| Compound | Symmetry | Functional | Result |
|---|---|---|---|
| YBO3 | P-1, triclinic | r2SCAN shifted to the HSE06 gap | refractive index in the long-wavelength limit 1.79; optical permittivity ε_opt 3.20; refractive index at 589 nm 1.81; Δn(λ → ∞) 0.098; optical birefringence at 589 nm 0.102; Abbe value 61 |
| Cs6BaF8 | Fm-3m | r2SCAN shifted to the HSE06 gap | refractive index in the long-wavelength limit 1.47; optical permittivity ε_opt 2.16; refractive index at 589 nm 1.48; Abbe value 76; E_onset (direct absorption, α = 1/μm) 7.47 eV; computed excess of the optical onset over the energy gap 0.42 eV |
| C15H10BrFO3S | P-1, triclinic | r2SCAN+rVV10 shifted to the HSE06 gap | refractive index in the long-wavelength limit 1.82; optical permittivity ε_opt 3.33; refractive index at 589 nm 1.88; Δn(λ → ∞) 0.287; optical birefringence at 589 nm 0.326; Abbe value 20 |
| InAl7N8 | Cm | r2SCAN shifted to the HSE06 gap | refractive index in the long-wavelength limit 2.06; optical permittivity ε_opt 4.24; refractive index at 589 nm 2.10; Δn(λ → ∞) 0.036; optical birefringence at 589 nm 0.041; Abbe value 36 |